Crystal & System & Functional & Remark & Minimum segregation energy over all sites, relative to a substitutional site in bulk RuAl (negative if bound) [eV] \\
\hline
Al at a Ru site of the [$\bar{1}$11] Σ7 (321) symmetric tilt grain boundary in RuAl with the CsCl structure & one antisite atom per 1.00 nm² & RPBE & not checked against measurements & -0.58 \\